DFT results

With hybrid DFT (HSE06), we obtain for a neutral B_i center in La2AgSi2 [P4/mbm] (30-atom cell, chemical potentials of the pure elements) (remark: doubtful: it includes the strain energy of another functional's geometry) a formation energy of 0.80 eV.
Calculations on a neutral Ga_In center (next to 3 As and 1 P) in In3Ga4PAs6 [P1] (28-atom cell, chemical potentials of the pure elements) with hybrid DFT (HSE06) (remark: doubtful: it includes the strain energy of another functional's geometry) yield a formation energy of -0.27 eV.
Calculations on a neutral V_Ba center (3-fold site) in Ba2HgAsSb [P-1] (30-atom cell, chemical potentials of the pure elements) with DFT-PBEsol yield a formation energy of 4.36 eV.
Calculations on a neutral Bi_i center in Y6CuBi2 [P31m] (27-atom cell, chemical potentials of the pure elements) with DFT (r2SCAN) yield a formation energy of -0.02 eV.
Calculations on a neutral V_Ca center in CaFeOSe [Pnma] (32-atom cell, chemical potentials of the pure elements) with DFT (r2SCAN) yield a formation energy of 4.38 eV.
With DFT (LDA), we obtain for a neutral Sn_S center (next to 4 Ge and 2 Sn) in SnGe2STe2 [Pm] (24-atom cell, chemical potentials of the pure elements) (remark: doubtful: it includes the strain energy of another functional's geometry) a formation energy of 1.60 eV.
Calculations on a neutral V_Se center (next to 1 Hg and 3 Zn) in Hg2Zn5Se2Te5 [P1] (28-atom cell, chemical potentials of the pure elements) with r2SCAN+D4 (remark: doubtful: a label or description may not fit the structure that was computed) yield a formation energy of 2.08 eV.
With PET-OMAD-S (machine-learned potential), we obtain for a neutral Sc_Au center in Sc2AuGa3 [P3m1] (36-atom cell, chemical potentials of the pure elements) a formation energy of 2.18 eV.
With r2SCAN+D3(BJ)+SOC, we obtain for a neutral Ge_P center (site 2 of 3) in CuGe2P3 [Cc] (36-atom cell, chemical potentials of the pure elements) (remark: doubtful: it includes the strain energy of another functional's geometry) a formation energy of 0.63 eV.
With optB88-vdW, we obtain for a neutral Sn-on-Pt antisite (site 2 of 4) in Zr2Pt9Sn [P4/mmm] (24-atom cell, from the pure elements) (remark: doubtful: it includes the strain energy of another functional's geometry) a formation energy of 3.33 eV.
With PET-OMat-S (machine-learned potential), we obtain for a neutral B_Ni center in Ni6BSn2 [Fm-3m] (36-atom cell, chemical potentials of the pure elements) a formation energy of 1.40 eV.
With vdW-DF2, we obtain for a neutral V_Ge center (site 1 of 4) in SnGe [R3m] (32-atom cell, Sn-rich growth conditions) (remark: doubtful: it includes the strain energy of another functional's geometry) a formation energy of 0.49 eV.
Calculations on a neutral O interstitial in Sr2CoZnO2Se2 [Cm] (32-atom cell, from the pure elements) with DFT (r2SCAN) yield a formation energy of -0.57 eV.
Calculations on a neutral V_Zr center (site 1 of 3) in Zr5Ag [P4/mmm] (24-atom cell, Ag-rich growth conditions) with DFT-PBEsol yield a formation energy of 2.18 eV.
With hybrid DFT (HSE06), we obtain for a neutral Ca_Y center in CaYIr2Ga [C2] (35-atom cell, chemical potentials of the pure elements) (remark: doubtful: it includes the strain energy of another functional's geometry) a formation energy of 0.98 eV.
With hybrid DFT (HSE06), we obtain for a neutral Zn vacancy in Mg4CdZnO6 [C2/m] (48-atom cell, from the pure elements) (remark: doubtful: it includes the strain energy of another functional's geometry) a formation energy of 6.30 eV.